DFT results

Within the RPA on formation and cohesion (on r2SCAN's orbitals), CaPd5 (P6/mmm) is found to have a RPA atomization energy per atom of 3.57 eV/atom and an energy of formation from the elements within the RPA of -0.337 eV/atom. B2 FeCo (Pm-3m) was studied in the RPA on formation and cohesion (on r2SCAN's orbitals), where its RPA atomization energy per atom equals 4.34 eV/atom. Within the RPA on formation and cohesion (on r2SCAN's orbitals), scheelite-type BaMoO4 (I41/a) is found to have a RPA atomization energy per atom of 5.64 eV/atom and an energy of formation from the elements within the RPA of -2.65 eV/atom. Experiment gives it a formation enthalpy of -373.8 kcal/mol (298 K). SrCd2As2 (P-3m1) was studied in the RPA on formation and cohesion (on r2SCAN's orbitals), where its RPA atomization energy per atom equals 2.58 eV/atom. MnP-type iridium monosilicide (Pnma) was studied in the RPA on formation and cohesion (on r2SCAN's orbitals), where its RPA atomization energy per atom equals 6.50 eV/atom and its energy of formation from the elements within the RPA equals -0.643 eV/atom. In experiments on it, the formation enthalpy is -128 kJ/mol (298 K). Y3GaS6 (Cmc21) was studied in the RPA on formation and cohesion (on r2SCAN's orbitals), where its RPA atomization energy per atom equals 5.23 eV/atom and its energy of formation from the elements within the RPA equals -2.04 eV/atom. Within the RPA on formation and cohesion (on r2SCAN's orbitals), Ta2Sr3O7 (I4/mmm) is found to have a RPA atomization energy per atom of 6.23 eV/atom and an energy of formation from the elements within the RPA of -3.07 eV/atom. Cu6Sr2P5 (I4/mmm) was studied in the RPA on formation and cohesion (on r2SCAN's orbitals), where its RPA atomization energy per atom equals 3.53 eV/atom and its energy of formation from the elements within the RPA equals -0.508 eV/atom. InSc (P4/mmm) was studied in the RPA on formation and cohesion (on r2SCAN's orbitals), where its RPA atomization energy per atom equals 3.67 eV/atom. Within the RPA on formation and cohesion (on r2SCAN's orbitals), CaRuO3 (calcium ruthenium trioxide) (Pnma) is found to have a RPA atomization energy per atom of 5.06 eV/atom and an energy of formation from the elements within the RPA of -1.96 eV/atom. MgBa2P2 (Cmc21) was studied in the RPA on formation and cohesion (on r2SCAN's orbitals), where its RPA atomization energy per atom equals 3.52 eV/atom and its energy of formation from the elements within the RPA equals -1.19 eV/atom. Within the RPA on formation and cohesion (on r2SCAN's orbitals), dolomite-type barium titanium borate (R-3) is found to have a RPA atomization energy per atom of 6.25 eV/atom. tetragonal titanium hydride was studied in the RPA on formation and cohesion (on r2SCAN's orbitals), where its RPA atomization energy per atom equals 3.53 eV/atom. In the lab, TiH2 (phase not stated) shows a cohesive energy of 3.59 eV per atom. Rh4SrSi3 (P4/mmm) was studied in the RPA on formation and cohesion (on r2SCAN's orbitals), where its RPA atomization energy per atom equals 5.47 eV/atom and its energy of formation from the elements within the RPA equals -0.779 eV/atom. Within the RPA on formation and cohesion (on r2SCAN's orbitals), LiIO4·3H2O (P63mc) is found to have a RPA atomization energy per atom of 3.15 eV/atom and an energy of formation from the elements within the RPA of -0.90 eV/atom. Within the RPA on formation and cohesion (on r2SCAN's orbitals), CaSrCl2F2 (P4/nmm) is found to have a RPA atomization energy per atom of 4.67 eV/atom and an energy of formation from the elements within the RPA of -3.53 eV/atom.